Calculated properties

Calculations on Ti2Co3Pt3 in R-3m with r2SCAN (remark: doubtful) yield a volume of 13.6 Å³/atom.